First-principles data

PET-OMAD-S (machine-learned potential) run on tetragonal Pd-Au-In compound Pd5AuIn2 (I4/mmm, no. 139) finished: elastic stiffness coefficient c44 = 75.94 GPa, ν_H = 0.349, v_L (polycrystal) = 4.261 km/s, transverse wave speed c_T in a polycrystalline solid = 2.050 km/s, Debye temperature derived from elastic moduli = 272.7 K
HSE run on CaMgAgLa (F-43m) finished: elastic stiffness coefficient c44 = 22.14 GPa, ν_H = 0.279, v_L (polycrystal) = 3.686 km/s, transverse wave speed c_T in a polycrystalline solid = 2.039 km/s, Debye temperature derived from elastic moduli = 219.9 K
GGA-PBEsol run on TiAgCo4 (F-43m) (remark: doubtful) finished: elastic stiffness coefficient c44 = 88.92 GPa, maximum spin magnetic moment on a single atom = 1.324 μB, ν_H = 0.311, v_L (polycrystal) = 5.732 km/s, transverse wave speed c_T in a polycrystalline solid = 3.000 km/s, Debye temperature derived from elastic moduli = 434.3 K
PET-OMat-S (machine-learned potential) run on tetragonal Zr-Ti-Ag-In compound ZrTi2AgIn2 (I4/mmm, no. 139) finished: elastic stiffness coefficient c44 = 70.09 GPa, ν_H = 0.304, v_L (polycrystal) = 4.525 km/s, transverse wave speed c_T in a polycrystalline solid = 2.400 km/s, Debye temperature derived from elastic moduli = 296.3 K
PET-OMAD-S (machine-learned potential) run on orthorhombic SrCu2Si2 (strontium copper silicide) (Fmmm, no. 69) finished: elastic stiffness coefficient c44 = 67.54 GPa, ν_H = 0.220, v_L (polycrystal) = 5.553 km/s, transverse wave speed c_T in a polycrystalline solid = 3.327 km/s, Debye temperature derived from elastic moduli = 427.7 K
optB88-vdW run on B2 ScPt finished: elastic stiffness coefficient c44 = 55.38 GPa, ν_H = 0.363, v_L (polycrystal) = 4.245 km/s, transverse wave speed c_T in a polycrystalline solid = 1.970 km/s, Debye temperature derived from elastic moduli = 252.7 K [measured: Debye temperature 227 K (CsCl type, calorimetric, extrapolated to 0 K)]
PET-OMat-S (machine-learned potential) run on TaW2ReP4 (P-6m2) finished: elastic stiffness coefficient c44 = 164.4 GPa, ν_H = 0.263, v_L (polycrystal) = 5.693 km/s, transverse wave speed c_T in a polycrystalline solid = 3.229 km/s, Debye temperature derived from elastic moduli = 435.3 K
rigid-ion Morse (force field) run on rhombohedral Sc2ZnO4 (scandium zinc oxide) (R3m, no. 160) finished: elastic stiffness coefficient c44 = 70.51 GPa, ν_H = 0.351, v_L (polycrystal) = 7.577 km/s, transverse wave speed c_T in a polycrystalline solid = 3.626 km/s, Debye temperature derived from elastic moduli = 524.5 K
GGA-PBEsol run on rhombohedral SbInSe2 (R-3m, no. 166) finished: elastic stiffness coefficient c44 = 40.98 GPa, ν_H = 0.291, v_L (polycrystal) = 3.482 km/s, transverse wave speed c_T in a polycrystalline solid = 1.890 km/s, Debye temperature derived from elastic moduli = 211.6 K
PET-OMAD-S (machine-learned potential) run on KAgTe (P4/nmm) finished: elastic stiffness coefficient c44 = 11.77 GPa, ν_H = 0.271, v_L (polycrystal) = 2.865 km/s, transverse wave speed c_T in a polycrystalline solid = 1.606 km/s, Debye temperature derived from elastic moduli = 172.8 K
PET-OMat-S (machine-learned potential) run on rhombohedral CsIrSe2 (cesium iridium selenide) (R3m, no. 160) finished: elastic stiffness coefficient c44 = 22.58 GPa, ν_H = 0.272, v_L (polycrystal) = 3.477 km/s, transverse wave speed c_T in a polycrystalline solid = 1.945 km/s, Debye temperature derived from elastic moduli = 217.0 K
PET-MAD-S 1.6 (machine-learned potential) run on tetragonal Zr-Ti-Ag compound Zr2TiAg (P42/mmc, no. 131) finished: elastic stiffness coefficient c44 = 31.62 GPa, ν_H = 0.327, v_L (polycrystal) = 4.667 km/s, transverse wave speed c_T in a polycrystalline solid = 2.365 km/s, Debye temperature derived from elastic moduli = 292.1 K